Computed values

Ba2AlSe4 in P21/m by r2SCAN+rVV10 → avg. Bader vol. (Ba) 26.9 Å³, avg. Bader vol. (Al) 6.2 Å³, avg. Bader vol. (Se) 36.9 Å³